Formula, Symmetry, Case, Functional, Remark, Theoretical band gap [eV], expt.
LaAlF₆, Fm3̄m, -, DFT (r2SCAN), -, 7.2, -
Nb₅Ti, C2/m, -, hybrid DFT (HSE06), -, 0.0, -
CsYHgBr6, P312, at 3 GPa, WC, -, 1.9, -
NaLuTe2, R-3m, -, hybrid DFT (HSE06), -, 1.9, -
chalcopyrite CuGaS2, I-42d, "-3% uniaxial strain along [110], other dimensions held", DFT-LDA, -, 1.1, "unstrained CuGaS2 (chalcopyrite, I-42d): band gap 2.43 eV (300 K)"
BaSrCaMoO₆, F4̄3m, -, hybrid DFT (HSE06), -, 3.5, -
ScAl₃N₄, Pm, -, hybrid DFT (HSE06), -, 4.9, -
NaKInGaF₆, F4̄3m, -, DFT (r2SCAN), -, 4.4, -
CsRb₂InI₆, R3, in the CsRb₂YI₆ lattice, hybrid DFT (HSE06), -, 2.8, -
HfPt₂Se₆, R3̄, -, DD-RSH-CAM, -, 1.3, -
MgLaPt2Zn2, P-3m1, -, hybrid DFT (HSE06), -, 0.0, -
Mn2Ge3S2Se3, R3m, at 0.5 GPa, hybrid DFT (HSE06), doubtful, 0.8, -